KNaNb2O6 in R3; PBE; ΔH_mix relative to NaNbO3 (R-3) and KNbO3 (R-3): 14.16 meV/atom